Relaxed structures from a DFT study of the reaction Si2Cl6* → SiCl2SiCl3* + Cl* on Si-terminated PtSi(011) (axes b < a < c) precovered with 3.8 PF3 per nm²

They can include metastable forms and reference structures, such as a clean host or a free molecule. Learned potentials proposed many of the starting structures, and made any amorphous part.

A slab (F18P6Pt48Si48), relaxed in rev-vdW-DF2 with the first 48 atoms held:
120
Lattice="13.2958 0 0 -5.9615 11.8844 0 0 0 30" pbc="T T F"
Si 6.135 1.099 6
Si 12.101 1.52 6
Si 1.321 4.07 6
Si 7.286 4.491 6
Si -3.494 7.041 6
Si 2.472 7.462 6
Si 4.988 10.012 6
Si -2.342 10.433 6
Pt 3.877 0.831 6.859
Pt 8.06 2.352 6.859
Pt -0.938 3.802 6.859
Pt 3.245 5.323 6.859
Pt 7.544 6.773 6.859
Pt -1.569 8.294 6.859
Pt 2.729 9.744 6.859
Pt 6.912 11.265 6.859
Pt 10.164 0.376 7.21
Pt 1.167 1.826 7.21
Pt 5.35 3.347 7.21
Pt 9.648 4.797 7.21
Pt 0.535 6.318 7.21
Pt 4.834 7.768 7.21
Pt -4.279 9.289 7.21
Pt 0.019 10.739 7.21
Si 7.906 0.108 8.069
Si 10.422 2.658 8.069
Si 3.091 3.079 8.069
Si 5.607 5.629 8.069
Si -1.723 6.051 8.069
Si 0.793 8.601 8.069
Si 6.758 9.022 8.069
Si -4.021 11.572 8.069
Si 4.608 0.151 9.099
Si 7.124 2.701 9.099
Si -0.206 3.122 9.099
Si 2.31 5.672 9.099
Si 8.275 6.093 9.099
Si -2.505 8.643 9.099
Si 3.461 9.065 9.099
Si 5.977 11.615 9.099
Pt 0.567 0.984 9.958
Pt 4.866 2.433 9.958
Pt 9.049 3.955 9.958
Pt 0.051 5.405 9.958
Pt 4.234 6.926 9.958
Pt 8.533 8.376 9.958
Pt -0.58 9.897 9.958
Pt 3.719 11.347 9.958
Pt 11.192 1.979 10.218
Pt -3.242 10.877 10.245
Pt 6.961 0.441 10.279
Pt 2.114 3.45 10.289
Pt 6.358 4.943 10.28
Pt -2.689 6.408 10.255
Pt 1.558 7.931 10.284
Pt 5.81 9.361 10.271
Si 2.839 1.302 11.047
Si 8.929 1.669 11.042
Si 7.785 10.581 11.029
Si -1.974 4.264 11.101
Si 4.089 4.651 11.104
Si -0.687 7.588 11.093
Si 6.555 7.209 11.247
Si 1.717 10.19 11.274
Si 0.711 4.558 12.248
Si 5.435 1.593 12.271
Si 7.964 4.213 12.265
Si 3.147 7.208 12.258
Si 9.157 7.526 12.32
Si -1.587 10.154 12.253
Si 4.305 10.519 12.295
Si -0.31 1.231 12.372
Pt 10.556 0.978 12.84
Pt -3.906 9.862 12.884
Pt 5.638 3.978 12.996
Pt 9.981 5.317 13.012
Pt 0.872 6.944 13.013
Pt 5.164 8.299 13.011
Pt 7.718 1.923 13.065
Pt -1.833 7.798 13.148
Pt 6.619 10.766 13.06
Pt 0.347 11.309 13.086
Pt 3.418 0.482 13.184
Pt -1.193 3.388 13.158
Pt 2.891 4.846 13.19
Pt 7.263 6.418 13.595
Pt 2.44 9.442 13.602
Si 3.653 2.723 13.963
Si 9.758 2.934 14.082
Si -1 5.682 14.11
Si 4.792 6.109 14.112
Si 8.697 0.054 14.231
Pt 1.255 2.207 14.183
Si 7.494 8.871 14.234
Si -0.054 9.13 14.209
Si -4.768 11.677 14.324
P 7.759 5.841 15.74
P 2.908 8.973 15.776
P 9.57 1.474 16.13
P 4.599 2.49 16.073
P -4.903 10.089 16.148
F 6.005 1.84 16.217
F 7.509 4.348 16.171
P 0.749 2.798 16.273
F 9.203 6.012 16.315
F 2.749 7.507 16.316
F 4.329 9.304 16.351
F 10.916 0.703 16.489
F -0.64 3.447 16.627
F -4.25 8.758 16.788
F 4.781 3.798 16.903
F 6.948 6.548 16.885
F 2.041 9.71 16.86
F 1.671 3.851 17.016
F -3.878 10.993 17.026
F 3.795 1.616 17.085
F 9.859 2.725 17.116
F 7.138 10.276 17.096
F 8.554 0.835 17.198
F 0.745 1.676 17.372
